DFT results

When substitutional Nb on the Si site in silicon carbodiimide nitride (space group Aea2, No. 41) is calculated with r²SCAN, the nearest-neighbor Nb-N distance (charge state -2) is 1.91 angstrom and the Nb off-site displacement, q = -2 is 0.79 angstrom.